At the PBE0-D3(BJ) level, the gas-phase reaction Fe(C5Me5)2 → Fe(C5Me5) + C5Me5 shows a d_reactant(Fe-C), leaving ligand of 2.040 angstrom, a summed Wiberg-Mayer bond order to the departing ligand of 1.55, a net charge on the dissociating ligand in the undissociated reactant from Bader analysis of -0.38 e and an electronic dissociation energy to unrelaxed fragments of 502 kJ/mol.
According to PBE0-D3(BJ), the gas-phase reaction Fe(dmbd)(CO)3 → Fe(dmbd)(CO)2 + CO (dmbd: 2,3-dimethylbutadiene) has a d_reactant(Fe-C), leaving ligand of 1.769 angstrom, a summed Wiberg-Mayer bond order to the departing ligand of 0.85, a relaxed stretching force constant of the bond being broken of 306 N/m, a net charge on the dissociating ligand in the undissociated reactant from Bader analysis of -0.18 e and an electronic dissociation energy to unrelaxed fragments of 255 kJ/mol.
According to PBE0-D3(BJ), the gas-phase reaction Fe(C2H4)(CO)4 → Fe(C2H4)(CO)3 + CO has a d_reactant(Fe-C), leaving ligand of 1.793 angstrom, a summed Wiberg-Mayer bond order to the departing ligand of 0.76, a relaxed stretching force constant of the bond being broken of 275 N/m, a net charge on the dissociating ligand in the undissociated reactant from Bader analysis of -0.12 e and an electronic dissociation energy to unrelaxed fragments of 245 kJ/mol.
At the PBE0-D3(BJ) level, the gas-phase reaction FeCpH(CO)2 → FeCpH(CO) + CO shows a d_reactant(Fe-C), leaving ligand of 1.738 angstrom, a summed Wiberg-Mayer bond order to the departing ligand of 0.98, a relaxed stretching force constant of the bond being broken of 353 N/m, a net charge on the dissociating ligand in the undissociated reactant from Bader analysis of -0.18 e and an electronic dissociation energy to unrelaxed fragments of 211 kJ/mol.
At the PBE0-D3(BJ) level, the gas-phase reaction FeCpI(CO)2 → FeCpI(CO) + CO shows a d_reactant(Fe-C), leaving ligand of 1.763 angstrom, a summed Wiberg-Mayer bond order to the departing ligand of 0.89, a relaxed stretching force constant of the bond being broken of 303 N/m, a net charge on the dissociating ligand in the undissociated reactant from Bader analysis of -0.13 e and an electronic dissociation energy to unrelaxed fragments of 166 kJ/mol.